First-principles data

Formula	Space group	System	Method	Remark	Result	experiment
chalcopyrite CuAlSe2	I-42d	Te substituting for Al, 10% Te	r2SCAN	-	theoretical largest gap near EF 0.722 eV; theoretical energy gap between occupied and unoccupied states 0.346 eV	undoped CuAlSe2 (I-42d): band gap = 2.7 eV
ZrSnS₄	Cm, No. 8	-	rev-vdW-DF2	-	mean density of states in a window of roughly ±0.4 eV centred on EF 0.174 states/eV per atom; energy of mixing ΔE_mix (reference states: SnS₂ and ZrS₂, both in space group P63mc) 67.71 meV/atom	-
L12-ordered CrPt₃	-	Pd_Cr, x_Pd = 12.5%	r²SCAN+rVV10	-	mean density of states in a window of roughly ±0.4 eV centred on EF 1.126 states/eV per atom; spin polarization near the Fermi level 41.04 %; net μ_spin per cell 20.03 μB; largest on-site spin moment 3.156 μB	-
Rb2CdF4	I4/mmm	(001) surface, 6.9 Å film	r2SCAN	-	theoretical Eg 4.70 eV	-
Ga3Al2P5	C2	Si substituting for P (site 3 of 3), 1 in 15	r2SCAN	-	unit-cell edge length a 12.26 Å; lattice constant b 5.456 Å; c-axis lattice parameter 8.667 Å; average bond length at the dopant site (4 nearest neighbors) 2.389 Å; change in average atomic volume 0.714 %	-
GaAl4N5	I-4	(100) surface, 10.4 Å film	HSE06	-	electron affinity (EA) 4.61 eV	-
LaSe2	P21/c	(001) surface, 12.6 Å film	HSE06	-	valence band maximum below the vacuum level 5.23 eV	-
MgY₄Rh₅	P4/mmm, No. 123	V_Rh⁰ (site 1 of 3), 40 atoms per supercell	HSE06	-	mean density of states in a window of roughly ±0.4 eV centred on EF 0.339 states/eV per atom	-
Co₃Ni₄	I4/mmm, No. 139	Zn_Co (next to 4 Co and 8 Ni), x_Zn = 6.67%	PBEsol	-	mean density of states in a window of roughly ±0.4 eV centred on EF 1.175 states/eV per atom; spin polarization near the Fermi level -61.04 %; net μ_spin per cell 34.42 μB; largest on-site spin moment 1.681 μB	-
Co2NiCu	P3m1	(11-20) surface, 7.4 Å film	vdW-DF-C09	-	net spin moment 0.97 μB/atom	-
In6GaAs7	I-4m2	-	HSE06	-	theoretical largest gap near EF 0.422 eV; theoretical energy gap between occupied and unoccupied states 0.422 eV	-
Ba₂Pt₃ZnSi₄	C222, No. 21	La_Ba, 1 out of 6	vdW-DF-C09	-	mean density of states in a window of roughly ±0.4 eV centred on EF 0.452 states/eV per atom	-
(1 1 0)-oriented CsLiSeO₄ surface	F-43m, No. 216	5.8-Å-thick slab	r²SCAN+rVV10	-	valence band maximum below the vacuum level 5.98 eV	-
(1 0 0)-oriented ScTe₂ surface	Immm, No. 71	11.7-Å-thick slab	HISS	doubtful: it includes the strain energy of another functional's geometry	γ_surf 0.61 J m⁻²	-
(1 0 1)-oriented ScVAu₄ surface	P4/mmm, No. 123	12.8-Å-thick slab	HSE06	-	mean density of states in a window of roughly ±0.2 eV centred on EF 0.324 states/eV per atom; spin polarization near the Fermi level -2.23 %; largest on-site spin moment 2.600 μB	-
(10-10)-oriented MgAl₂B₆ surface	P6/mmm, No. 191	9.1-Å-thick slab	PBEsol	-	mean density of states in a window of roughly ±0.2 eV centred on EF 0.208 states/eV per atom	-
(0 1 0)-oriented Pb₃SnSe₂Te₂ surface	Cm, No. 8	6.6-Å-thick slab	HSE06	-	theoretical Eg (direct) 0.964 eV	-
NiBi₂F₈	C2/m, No. 12	nanosheet, 1 monolayer	r²SCAN+rVV10	not the ground state	average distance from each atom to its closest neighbor 2.150 Å; distance between the outermost atomic planes 2.798 Å; unit-cell edge length a 3.477 Å; lattice constant b 19.23 Å	-
Ta₃InB₂	P6₃/mmc, No. 194	V_Ta⁰ (6-fold site), 36-atom cell, μi = μi(pure element)	PBEsol	-	formation energy E_f 7.92 eV	-
Rh₄LiSn₇	P1, No. 1	pair in the middle configuration	BLYP	doubtful: it includes the strain energy of another functional's geometry	defect pairing energy (negative when pairing is favourable) 0.042 eV	-
SnPtSSe₃	P3m1, No. 156	Hᵢ⁰, 24-atom cell, μi = μi(pure element)	r²SCAN+D3(BJ)	-	formation energy E_f 0.59 eV	-
Sc₈P₃S₄	C2/m, No. 12	V_Sc⁰ (next to 3 P and 3 S), 30 atoms per supercell	r2SCAN	-	mean density of states in a window of roughly ±0.4 eV centred on EF 0.377 states/eV per atom	-
GdHg	Pm-3m	(110) surface, 7.8 Å film	r2SCAN	-	γ_surf 0.92 J m⁻²	-
AgSnMnTe₃	-	(001) surface slab, ~9 Å thick, indexed on the ordered crystal's axes, outermost Te replaced by S	PBEsol	-	WF 4.94 eV	-